Simulation summary

With r2SCAN meta-GGA, we obtain for AuOSc (P-1) a ρ_calc of 9.73 g/cc, a formation energy ΔEcp relative to the most competing phases of 110 meV per atom, a cohesive energy per atom of 5.77 eV atom⁻¹ and a D(EF) of 0.17 per eV per atom.
Calculations on B3PtZr3 (Cm) (without spin polarization) with r2SCAN meta-GGA yield a ρ_calc of 8.49 g/cc, a cohesive energy per atom of 6.86 eV atom⁻¹ and a D(EF) of 0.33 per eV per atom.
With r2SCAN meta-GGA, we obtain for Cu3Sc (Pm-3m) a ρ_calc of 6.85 g/cc, a cohesive energy per atom of 3.95 eV atom⁻¹ and a D(EF) of 0.61 per eV per atom.
Calculations on Mg3O2 (I4/mmm) with r2SCAN meta-GGA yield a ρ_calc of 2.98 g/cc, a formation energy ΔEcp relative to the most competing phases of 222 meV per atom, a cohesive energy per atom of 4.32 eV atom⁻¹ and a D(EF) of 0.08 per eV per atom.